Computed values

formula, case, method, remark, detachment energy of one atom to an isolated adatom [eV]
Re6/Co(0001), "lowest-energy structure found, unreacted with the surface", r²SCAN+rVV10, "this method missed its lab check; a larger cell may hold a lower, longer shape; the program warned about an electronic state", 2.59
"Sb_5 on W(110)-(2×1)-O (0.5 ML, threefold hollow sites)", "lowest-energy structure found, unreacted with the surface", r²SCAN+rVV10, "this method missed its lab check; a larger cell may hold a lower, longer shape; the flat form isn't level", -0.12
3-atom Ni nanocluster on β-Si3N4(10-10) whose surface holds 4.5 NH2 and 4.5 NH per nm², "lowest-energy structure found, unreacted with the surface", PBEsol, the same calculation in r2SCAN+rVV10 missed its lab check; may include a change of the surface itself; an atom lies within the surface; rests on an intact structure that is metastable against reacting with the surface; the flat form isn't level, 1.78
cluster of 3 Mn atoms on adsorbate-free Si(100) in the p(2×2) buckled-dimer reconstruction, "lowest-energy structure found, unreacted with the surface", r²SCAN+rVV10, this method missed its lab check; may include a change of the surface itself; an atom lies within the surface; includes a change of depth between the clusters; the intact adatom is only metastable; the flat form isn't level, 0.20
3-atom Cu cluster on θ-TaN(0001) with a full layer of NH in the sites of the next N, "lowest-energy structure found, unreacted with the surface", r²SCAN+rVV10, this method missed its lab check; rests on an intact structure that is metastable against reacting with the surface; the program warned about an electronic state; the slab's magnetism may be an artefact; an idealized termination, 1.10
5-atom manganese nucleus on the clean RuAl(110) surface, "lowest-energy structure found, unreacted with the surface", PBEsol, "the same calculation in r2SCAN+rVV10 missed its lab check; a larger cell may hold a lower, longer shape", 0.55